Computed values

Crystal, Space group, Case, Theory, Result
Sr4SbTe2Cl, I4/mmm, -2.4% isotropic strain within the (100) plane, TM, elastic strain energy 12.45 meV per atom; mean in-plane stress (negative in compression) -2.441 GPa
LaSb2O4Cl, P4/mmm, -, r²SCAN, mean atomic volume 16.6 Å³ per atom
PdO2, R-3m, -, MACE-MPA-0+D3(BJ) (machine-learned potential), C44 17.43 GPa; ν (Hill average) 0.269
WSc6O12, R-3, shear strain of +1.8% between the [1-100] and [0001] directions, TPSSh, computed E_g 4.26 eV